- Sc2BiO2 (scandium bismuth oxide) (I4/mmm), (101) face, d_slab = 3.5 Å: DFT-r2SCAN surface energy 0.82 J/m2
- NbW6Mo intermetallic (P4/mmm), neutral W vacancy defect (site 3 of 3), periodic cell with 32 atoms: r2SCAN+SOC density of states within about 0.4 eV of the Fermi level 0.462 states/eV per atom